Calculated properties

* 4H-SiC (space group P63mc), P on C's site next to interstitial C, on the hexagonal site of C, net spin 0 μB at charge +1 and 1 μB at charge 0: HSE06 + one-dimensional multiphonon theory (remark: may be a broken-symmetry spin state; it has rearranged away from the named sites; the carrier moves to other atoms on the way, and a lower barrier may exist; such values missed their lab check badly, and real capture can be far faster) direct multiphonon capture cross-section at 300 K (hole capture at charge 0) 8.9e-21 cm², direct multiphonon capture cross-section at 150 K (hole capture at charge 0) 7.7e-21 cm², direct multiphonon capture cross-section at 450 K (hole capture at charge 0) 1.5e-20 cm², direct multiphonon capture coefficient at 300 K (hole capture at charge 0) 8.1e-14 cm³/s, activation energy of the capture cross-section near 300 K (hole capture at charge 0) 0.02 eV